Simulation summary

[r2SCAN] GaAlAsSb (P3m1): lattice constant a = 4.163 Å, c = 6.881 Å, crystal density = 4.717 g/cm3, mean nearest-neighbor separation = 2.514 Å, shortest bond length from Sb to its first coordination sphere = 2.598 Å, longest Sb–neighbour distance in the first coordination sphere = 2.682 Å
[PBEsol] AlVO4 (aluminum vanadium oxide) (F-43m): atomic volume = 21.1 Å³ per atom
[PBEsol] Mg3ZnTe4 (magnesium zinc telluride) (P-43m), (111) plane strained biaxially by +1.5%: calculated VBM–CBM gap = 1.67 eV
[HSE06] Ag2In2S3Se (C2): ΔE_f = -0.56 eV atom⁻¹
[HSE06] MgCdZnS3 (magnesium cadmium zinc sulfide) (R3m), ε_[11-20] = +1%, uniaxial: calculated lowest direct band-gap energy E_dir = 2.858 eV
[SevenNet-l3i5 (machine-learned potential)] Mg2Cu3PtZn6 (Imm2): atomic volume = 15.7 Å³ per atom
[HSE06] MgBeGe2P4 (I-4), (110) plane strained biaxially by -2%: atomic volume = 19.1 Å³ per atom
[PBEsol] AgCd2GaSe2S2 (Fmm2): isotropic shear modulus μ (Hill approximation) = 17.99 GPa, VRH Young's modulus = 49.09 GPa, highest zone-center phonon frequency of the computed cell = 317.6 cm⁻¹, energy relative to the composition-weighted average of AgCd2GaS4 and AgCd2GaSe4 in their I-42m forms = 5.463 meV/atom, ν (Hill average) = 0.364, longitudinal sound velocity v_l (polycrystalline) = 3.984 km/s